{"formula": "polar o-phase (Pca21) HfO2 (001) film with 8 layers of metal ions and vacuum on both sides", "case": "bare slab, polar direction along c, face labels follow the polarization of the bulk-truncated structure", "xc": "r2SCAN on r2SCAN+rVV10 geometries", "remark": "not checked against measurements; the film left that phase as it relaxed, and what it became depends on the search", "excess energy per surface area (mean of both faces, relative to the crystal) [J/m²]": 1.508, "energy relative to the bulk monoclinic (P21/c) phase [meV per cation]": 370.0, "vacuum level at the polarization's positive face minus that at its negative face [eV]": 0.00}
{"formula": "polar o-phase (Pca21) ZrO2 (001) film with 6 layers of metal ions and vacuum on both sides", "case": "polar axis [001], 2 HCl added to each side of the 27 Å² surface cell, positive and negative refer to the as-cut polarization", "xc": "r2SCAN+rVV10", "remark": "not checked against measurements; the film left that phase as it relaxed, and what it became depends on the search", "excess energy per surface area (mean of both faces, relative to the crystal and free HCl at 0 K) [J/m²]": -0.228, "energy relative to the bulk monoclinic (P21/c) phase and free HCl at 0 K [meV per cation]": -28.7}
{"formula": "polar o-phase (Pca21) Hf0.5Zr0.5O2 (111) film with 8 layers of metal ions and vacuum on both sides", "case": "spontaneous polarization along c, Hf/Zr/Hf/Zr plane sequence, top and bottom surfaces each with 4 H2O added per 45 Å²", "xc": "one-shot HSE06 on r2SCAN+rVV10 orbitals and geometries", "remark": "not checked against measurements; includes the effect of the field from its faces' net charge", "excess energy per surface area (mean of both faces, relative to the crystal and free H2O at 0 K) [J/m²]": -0.017, "energy relative to the bulk monoclinic (P21/c) phase and free H2O at 0 K [meV per cation]": 63.1}